{"formula": "orthorhombic Y2Sc2BiTe3", "sg": "Cmmm", "xc": "PBEsol", "longitudinal acoustic velocity (polycrystalline average) [km s⁻¹]": 4.011, "vt (polycrystal) [km s⁻¹]": 2.130, "Debye characteristic temperature from elastic data [K]": 236.3}